Simulation summary

Formula; System; Method; Remark; Surface segregation energy from a substitutional site in bulk Ru, solute left at its as-cleaved site (negative if bound) [eV]
Ag atom at the [1-210]-axis symmetric tilt grain boundary on the (10-11) plane of hcp Ru; one solute atom per 0.66 nm²; r2SCAN; not checked against measurements; -1.73